trigonal K3H2Cl (space group P-3m1) by DFT (r2SCAN) → ρ 1.663 g/cc, ⟨d_NN⟩ 2.923 angstrom, a 4.171 angstrom, lattice parameter c 10.26 angstrom, mean bond length between the Cl site and its 6 nearest neighbours 3.087 angstrom
wurtzite cadmium oxide, +2% axial strain along [1-100] at fixed cross-section by DFT (r2SCAN) → strain-induced change in total energy 2.732 meV atom⁻¹, longitudinal stress in uniaxial tension (+) or compression (−) 2.858 GPa